First-principles data

Within PBE, rhombohedral trinickel diselenide is found to have an E_form of -0.3 eV/atom. Experimentally, it has a formation enthalpy of -179.5 kJ/mol (298.15 K, direct reaction calorimetry).
RbCoPd₄ (space group Cmmm) was studied in r2SCAN, where its E_form equals 0.2 eV/atom.
Within r2SCAN, Na₂NbPdAs₂ (space group Pccm) is found to have an E_form of -0.6 eV/atom.
SrGe (space group Cmcm) was studied in r2SCAN, where its E_form equals -0.7 eV/atom.
BaB₂C₂ (space group I4/mcm) was studied in r2SCAN, where its E_form equals -0.3 eV/atom.
CuCoO₂ delafossite was studied in r2SCAN+U, where its E_form equals -1.1 eV/atom.
Within r2SCAN, lithium metaborate (space group Pmc2₁) is found to have an E_form of -2.5 eV/atom. When LiBO2 (P21/c) is measured, the formation enthalpy is -1019.2 kJ/mol, or -2.6409 eV/atom (298.15 K).
Within PBE, WMn₃B₄ (space group Cm) is found to have an E_form of -0.4 eV/atom.
Within r2SCAN, BaAg₂SnSe₄ (space group I4̄2m) is found to have an E_form of -0.9 eV/atom.
Lu₂SnTe₄ (space group C2/m) was studied in r2SCAN+rVV10, where its E_form equals -1.2 eV/atom.
Within r2SCAN+U+rVV10, MoO₃·2H₂O (space group P1) is found to have an E_form of -1.4 eV/atom. When H2MoO4(H2O) (yellow, P21/c) is measured, the formation enthalpy is -1359.8 kJ/mol.
bismuth pentafluoride (space group P4bm) was studied in r2SCAN+D4, where its E_form equals -1.7 eV/atom.
MnFeO4 (space group Cmmm) was studied in r2SCAN, where its E_form equals -1.7 eV/atom.
Within r2SCAN, calcium silicon nitride (space group Pna2₁) is found to have an E_form of -1.4 eV/atom.
PNH₃Br₃ (space group P1̄) was studied in r2SCAN+D4, where its E_form equals -0.4 eV/atom.
lutetium nickelate (space group P2₁/c) was studied in r2SCAN+U, where its E_form equals -2.5 eV/atom.
BaOs₂O₆ (space group Amm2) was studied in r2SCAN, where its E_form equals -1.6 eV/atom.
Cs2TeO3 (space group P-3) was studied in PBE, where its E_form equals -1.5 eV/atom.
ZnSi4P4Br2 (space group Pm) was studied in r2SCAN+rVV10, where its E_form equals -0.3 eV/atom.
Li6Ge2O7 (space group C2/c) was studied in r2SCAN, where its E_form equals -2.0 eV/atom.
Within r2SCAN, Nb₂AuC (space group P6₃/mmc) is found to have an E_form of -0.5 eV/atom.
Ta₂O₂Cl₅ (space group C2/m) was studied in r2SCAN+rVV10, where its E_form equals -2.1 eV/atom.
Within r2SCAN+rVV10, TlCo2SbO6 (space group R-3) (no spin) is found to have an E_form of -1.4 eV/atom.
Within r2SCAN, CaLu₂ZrN₄ (space group Fmm2) is found to have an E_form of -1.9 eV/atom.
Cd₄Ga₃Al₅S₁₆ (space group I4̄) was studied in r2SCANh, where its E_form equals -1.1 eV/atom.
Within r2SCAN, PbSe2F10 (space group P-4m2) is found to have an E_form of -1.9 eV/atom.
Mn3InC (space group Pm-3m) was studied in r2SCAN, where its E_form equals -0.1 eV/atom.
Within r2SCAN+rVV10, Ca₃Co₂O₅Br₂ (space group I4/mmm) is found to have an E_form of -2.2 eV/atom.
CaMn₂Sb₂ (space group I4₁md) was studied in HSE06, where its E_form equals -0.6 eV/atom.
Mn₂Ni₄SnSb (space group R3̄m) was studied in r2SCAN, where its E_form equals -0.2 eV/atom.
CuPdF₄ (space group C2/m) was studied in r2SCAN, where its E_form equals -1.6 eV/atom.
Within r2SCAN, Zr₇Mn₂Te₂ (space group Imm2) is found to have an E_form of -0.4 eV/atom.